Computed values

1. La$_{2}$FeCoSi$_{2}$ in P-4m2, -2.25% biaxial strain in the (001) plane: PBEsol (remark: doubtful: the average over energy may be far from the value at the Fermi level itself, and can even change the other way) density of electronic states g(E) within roughly 0.2 eV on either side of the Fermi level 0.504 states/eV per atom
2. HfTiW$_{2}$Si$_{4}$ in Pm: PET-OMat-S (machine-learned potential) average volume per atom 15 A^3/atom